DFT-PBEsol run on NaBeP(11-20) in P63/mmc, 3.7 Å slab finished: surface energy = 0.92 J/m²